harmonic transition-state theory on optB88-vdW//rev-vdW-DF2 gives the reaction Ru(CH2CHCHCH2)(PhEt)* + O* → Ru(CH2CHCCH2)(PhEt)* + OH* on Ru(10-15) (PhEt: ethylbenzene) (remark: the same calculation in rev-vdW-DF2 missed its lab check on barriers) a log10 of the forward rate constant in s⁻¹ (200 °C, per site at unit coverages) of -10.1, a log10 of the forward rate constant in s⁻¹ (300 °C, per site at unit coverages) of -6.1, a log10 of the forward rate constant in s⁻¹ (400 °C, per site at unit coverages) of -3.4 and a log10 of the backward rate constant in s⁻¹ (300 °C, per site at unit coverages) of -13.1.
harmonic transition-state theory on rev-vdW-DF2 gives the reaction Mo(PhMe)* → Mo(cyclo[C(CH2)CHCHCHCHCH])* + H* on Mo(110) (remark: this method missed its lab check on barriers) a log10 of the forward rate constant in s⁻¹ (200 °C) of 9.3, a log10 of the forward rate constant in s⁻¹ (300 °C) of 9.9, a log10 of the forward rate constant in s⁻¹ (400 °C) of 10.4 and a log10 of the backward rate constant in s⁻¹ (300 °C, per site at unit coverages) of 2.9.
harmonic transition-state theory on r2SCAN+rVV10//rev-vdW-DF2 gives the reaction RhCl(PF3)2* → RhCl(PF3)* + PF3* on Rh(111) precovered with 2.5 Cl per nm² (1.57 nm² cell) (remark: the same calculation in rev-vdW-DF2 missed its lab check on clean surfaces' barriers; it may split as it lands; no saddle, as the path falls straight to the products; the slab's lower magnetic state isn't used; may be too fast, as any rise to the separated fragments isn't counted) a log10 of the forward rate constant in s⁻¹ (200 °C) of 13.0, a log10 of the forward rate constant in s⁻¹ (300 °C) of 13.1 and a log10 of the forward rate constant in s⁻¹ (400 °C) of 13.1.
harmonic transition-state theory on r2SCAN+rVV10//rev-vdW-DF2 predicts that the reaction TiBr4* + SiCl3* → TiBr3* + SiBrCl3* on Si-terminated C49-TiSi2(021) (axes a < c < b) (remark: the same calculation in rev-vdW-DF2 missed its lab check on barriers; the path may rise further; only an estimate, as no saddle converged; further bonds break past the saddle) has a log10 of the forward rate constant in s⁻¹ (200 °C, per site at unit coverages) of 12.7, a log10 of the forward rate constant in s⁻¹ (300 °C, per site at unit coverages) of 12.6 and a log10 of the forward rate constant in s⁻¹ (400 °C, per site at unit coverages) of 12.5.
harmonic transition-state theory on RPBE//rev-vdW-DF2 gives splitting of CH2CCCHCH2CHC* into co-products CCHCH2CHC* and CH2C* on the (111) face of iridium a log10 of the forward rate constant in s⁻¹ (200 °C) of 5.3, a log10 of the forward rate constant in s⁻¹ (300 °C) of 6.7, a log10 of the forward rate constant in s⁻¹ (400 °C) of 7.7 and a log10 of the backward rate constant in s⁻¹ (300 °C, per site at unit coverages) of -2.5.